Simulation summary

| Compound | Symmetry | System | Theory | Remark | Result |
|---|---|---|---|---|---|
| PtCrO2 | C2/m | -3% uniaxial strain along [001] | PBE | - | cell length a 4.988 angstrom; unit-cell edge length b 2.992 angstrom; lattice parameter c 6.163 angstrom; mass density 10.32 g/cm^3; ⟨dNN⟩ 1.979 angstrom; shortest Cr nearest-neighbour distance 1.972 angstrom |
| Sn2Ge3S2Te3 | Cm | -1.6% uniaxial strain along [010] | PBE0@PBE | - | theoretical Eg 1.19 eV |
| PtPdSi2 | P21/m | +2.4% uniaxial strain along [001] | PBEsol | - | maximum first-shell Pt–neighbour separation r_max 2.954 angstrom; strain averaged over the two transverse directions -0.860 % |
| orthorhombic TiHfO₄ | Pmc2₁ | +1.5% equibiaxial strain in (100), other strain components zero | HSE06 | - | theoretical direct gap Eg,dir 4.477 eV |
| tetragonal Hg₄TeSe₂S | P4̄2m | - | Stillinger-Weber (force field) | - | elastic constant C44 22.31 GPa; VRH Poisson's ratio 0.343; speed of sound (longitudinal, polycrystalline) 3.080 km s⁻¹; aggregate shear-wave velocity VS 1.506 km s⁻¹; Debye temperature from elastic wave velocities 164.6 K |
| In3GaAl2Sb6 | Cm | +0.8% biaxial strain in the (100) plane | HSE06@PBE | - | theoretical direct gap Eg,dir 0.570 eV |
| tetragonal AlHf | P4/mmm | - | PET-MAD-S 1.6 (machine-learned potential) | - | K0 113 GPa |
| InSbTe₃ | - | 2D sheet, uniaxially strained by -1% along a shortest lattice vector | PBE | doubtful: the cells may differ in a second way, such as a distortion that only some of them made, so their differences needn't come from the stated change | E_strained − E_unstrained -1.541 meV/atom; uniaxial stress (tension positive) 0.258 N/m |